DFT results

crystal & space group & case & functional & remark & result \\
\hline
cubic Be1 Se1 & F$\bar{4}$3m, No. 216 & cleavage along the (111) plane, interlayer spacing 2.24 Å at the cut, Be termination on one face and Se on the other & PBEsol on rescaled r2SCAN geometries & not checked against measurements & critical stress σ$_{c}$ for rigid cleavage, estimated at the r²SCAN peak-stress opening 18.8 GPa \\
amorphous gallium zinc oxide with an atomic Ga:Zn ratio of 1:5 & - & O atom (neighbours Ga at 1.84 Å (which has 3 O), Ga at 1.88 Å (4 O), Zn at 2.05 Å (4 O); 2.51 Å from the defect) at an O vacancy (charge +1; the missing O was bonded to 1 Ga and 3 Zn; nearest metals Ga at 1.7 Å, Zn at 2.0 Å, Zn at 2.6 Å, Zn at 2.8 Å and Ga at 3.2 Å) & r2SCAN meta-GGA & a learned potential made the glass; this form is never the stable one in HSE06 & s-orbital spin population in the atom's PAW sphere 0.004 electrons; p contribution to the atom's net spin in its projector augmented-wave (PAW) sphere 0.086 electrons \\
amorphous indium zinc oxide with an atomic In:Zn ratio of 1:1 & - & Zn atom (bonded to 4 O; 3.65 Å from the defect) at interstitial H (charge -1; as H on metal; nearest metals In at 1.9 Å, Zn at 2.0 Å, In at 2.2 Å, In at 3.0 Å and In at 3.4 Å) & HSE06 on r2SCAN geometries & such values missed their lab check; a learned potential made the glass; usually not the lowest form at this charge; includes a lasting rearrangement of the glass & zinc-67 quadrupolar coupling C_Q 18.7 MHz \\
sulfur replacing one titanium atom 1.3 Å below the silicon-terminated (021) face of C49-TiSi$_{2}$ & - & a < c < b, S relaxes away from the substitutional site & rev-vdW-DF2 & the real surface would probably be partly covered by its own adatoms; metastable, as the impurity lies lower away from the site & height h of S above the top atoms of the bare surface 0.71 angstrom; S displacement from the ideal lattice site 2.14 angstrom; d$_{min}$(S–Si) 2.26 angstrom; atoms-in-molecules (AIM) charge of sulfur -1.07 e; largest shift in a host atom's position 0.49 angstrom \\